Simulation summary

According to HSE06, S on As's site next to a vacancy of Ga in zinc-blende GaAs (space group F-43m) (charge 0, spin 1, about Cs symmetry, nucleus: As with 4 Ga at 2.45 to 2.48 Å, 4.09 Å from the atom with the most spin, mean of 2 alike) (remark: the ground state is unsure; the isotropic part lacks core polarization; in a test radical the isotropic part was over 25% off the all-electron value) has an isotropic hyperfine coupling to arsenic-75 of 8.41 MHz and a ⁷⁵As anisotropic hyperfine constant b (A∥ = a + 2b) of 8.93 MHz.
At the r2SCAN level, Ga on Si's site next to vanadium (V, which isn't a vacancy) on Si's site in 4H-SiC (space group P63mc) (4H polytype, charge 0, on the Si site with 4 C at 1.89 to 1.90 Å and the Si site with 4 C at 1.88 to 1.89 Å, atom: V with 4 C at 1.87 to 1.94 Å, part of the defect) shows a ground-state q_Bader(V) of 1.65 e.
According to PBEsol, Mo2C (space group Pbcn, no. 60) (ζ-Fe2N-type structure, axes a < c < b, in shear on (010) along [100], other stresses relaxed) (remark: the same calculation in r2SCAN missed its lab check; in r2SCAN an instability sets in before the peak) has an ideal shear strength τ_max (first peak of true stress vs. strain) of 29.2 GPa.
According to r2SCAN with semicore states, a Zn atom (bonded to 4 O at 1.91 to 2.04 Å) in amorphous Ga-Zn oxide (Ga:Zn = 1:1) (defect-free, quenched sample 7) (remark: such values missed their lab check; a learned potential made the glass) has a ⁶⁷Zn quadrupole coupling constant (C_Q) of 20.7 MHz.